First-principles data

Q: What does r2SCAN ΔSCF on r2SCAN+rVV10 geometries give for an O atom (bonded to C, and to Ga of the surface) of intact adsorbed HCOOH on clean (10-10)-oriented GaN surface (1.01 nm⁻² coverage) (remark: not checked against measurements; at best metastable, as a reacted form is lower)?
A: The O 1s XPS chemical shift referenced to the O atom bonded to C in the free HCOOH molecule is -3.51 eV, the initial-state component of the O 1s binding energy shift with respect to O bound to C in gaseous HCOOH is -0.91 eV and the screening contribution to the O 1s binding energy shift with respect to O bound to C in gaseous HCOOH is -2.60 eV.

Q: What does ωB97M-V with measured sublimation enthalpies give for the reaction 2 MoOCl4(g) + 3 SiH4(g) → Mo(s) + MoO2Cl2(g) + 3 SiCl2(g) + 6 H2(g) (remark: this method missed its lab check)?
A: The heat of reaction at 298 K (ΔH) is -1.78 eV.

Q: What does r2SCAN+rVV10 give for the reaction P=O + H2 → P(H)-OH of one molecule with one P=O bond in borophosphosilicate glass with three B and two P to 14 Si (modelled as Si28B6P4O75) (at one 1.46 Å bond picked as typical, with the attacked P bonded to 4 O, and the double bond's O to 1 P) (remark: this method missed its lab check on reaction energies; the glass is a bond-switching model)?
A: The energy of reaction from the separated gas molecule and glass, negative when energetically favored is 0.60 eV.

Task: estimate the r2SCAN molecular dynamics result for the recoil ejection of O from the surface of bare (110)-oriented IrO2 surface (individual trajectory of oxygen recoiling perpendicularly outward from the very top of the slab, initial kinetic energy 5.914 eV, 2 O–Ir bonds to the surface, 0 K, 1.20 nm² cell).
Answer: kinetic energy of the oxygen atom's motion normal to the surface at 6.71 fs into the trajectory 4.22 eV, kinetic energy of the oxygen atom's motion normal to the surface at 15.31 fs into the trajectory 2.28 eV, kinetic energy of the oxygen atom's motion normal to the surface at 27.45 fs into the trajectory 1.04 eV, kinetic energy of the oxygen atom's motion normal to the surface at 41.66 fs into the trajectory 0.54 eV and kinetic energy of the oxygen atom's motion normal to the surface at 65.66 fs into the trajectory 0.31 eV

Q: What does r2SCAN+rVV10 give for the band of the bend of OH bonded to three Y (the higher in wavenumber of 2 such; 2 modes per cell) at the reacting site before the step O-H* + MoO2Cl2 → O-MoO2Cl* + HCl on hydroxylated bixbyite Y2O3(111) slab carrying 3.1 bridge-bonded OH per nm² (1.9 nm² surface cell) (remark: such values missed their lab check in r2SCAN+rVV10)?
A: The lowest harmonic normal-mode frequency within the band is 555 cm⁻¹ and the ν̃_harm of the band's highest-wavenumber component is 580 cm⁻¹.

Q: What does HSE06//r2SCAN+rVV10 give for the reaction HCl(g) → Cl(surface) + 1/2 H2(g) on initially bare InP(110), after adsorbing 10.9 Cl per nm² (1.47 nm² cell) (remark: r2SCAN+rVV10 missed its lab check on metals; a rebuilt layer, which a real surface needn't reach)?
A: The integral reaction energy at this coverage, averaged from zero coverage is -0.52 eV.

Task: estimate the HSE06 hybrid DFT result for oxygen vacancy near the a-La2O3/a-HfO2 interface (at a depth of 5.4 Å in amorphous HfO2 from interface 1, 3-fold coordinated by Hf) (remark: one site in one model; a metastable level; the carrier is trapped on other atoms nearby; this method missed its lab check; includes rebonding).
Answer: ε_vert(-2→-1) − E_VBM(a-La2O3) 2.45 eV, relaxation energy after the vertical transition from charge -2 to -1 1.24 eV and mass-weighted displacement ΔQ between charge states -1 and -2 29.7 amu^½ Å

Q: What does RPBE//rev-vdW-DF2 give for HCO(ads) on Rh(211) at a preadsorbed hfac coverage of 1.7 nm⁻² (1.78 nm² cell, hfac: hexafluoroacetylacetonate) (remark: the same calculation in rev-vdW-DF2 missed its lab check on clean surfaces; the layer has a lower arrangement that the search missed; the search may have missed a lower arrangement of the layer)?
A: The formation energy E_f with respect to gaseous CH4, H2O and H2 is 1.52 eV.

Task: estimate the RPBE//rev-vdW-DF2 result for the reaction Ir(MeCp)(cod)* → Ir(cyclo[C(CH2)CHCHCHCH])(cod)* + H* on Ir(211) precovered with 7.7 O per nm² (1.82 nm² cell, cod: 1,5-cyclooctadiene) (remark: it binds differently on the clean surface).
Answer: difference in gas-referenced transition-state energy between the covered and clean surfaces (covered − clean) 3.12 eV

Task: estimate the RPBE result for cubic gallium antimonide (GaSb) (No. 216) (under negative hydrostatic pressure).
Answer: hydrostatic tensile stress at a mean linear strain of 0.8% 0.89 GPa, hydrostatic tensile stress at a mean linear strain of 2% 2.06 GPa, hydrostatic tensile stress at a mean linear strain of 4% 3.53 GPa, hydrostatic tensile stress at a mean linear strain of 6% 4.55 GPa, hydrostatic tensile stress at a mean linear strain of 8% 5.24 GPa and hydrostatic tensile stress at a mean linear strain of 10% 5.67 GPa

Task: estimate the HISS result for Zn replacing Ga in monoclinic gallium(III) oxide (Ga site in a shell of 4 O, mean radius 1.84 Å, charge states 0 and -1 with net moments of 1 μB and 0 μB respectively, the -1 state being metastable) (remark: the host also self-traps holes; such barriers missed their lab check, and real ones can be far lower).
Answer: Marcus barrier for valence-band hole capture by the -1 charge state 0.01 eV

Task: estimate the TASK on r2SCAN+rVV10 geometries result for a shorted capacitor of polar (Pca21) Hf0.5Zr0.5O2 (001) between O-ended RuO2(100) electrodes (8 cation planes thick, ordered alloy, rutile RuO2 strained to fit the film, abrupt single-domain model, polarization counted from cubic fluorite, with 1/2 O added for each outermost cation at its top interface, polarized toward the top interface) (remark: the same calculation in HSE06 missed its lab check).
Answer: electron SBH at the interface on the tail side of the polarization vector 4.23 eV, n-type Schottky barrier with polarisation pointing towards the interface 4.71 eV, EF − EV at the interface that the polarisation points away from 1.15 eV and EF − EV at the interface that the polarisation points towards 0.67 eV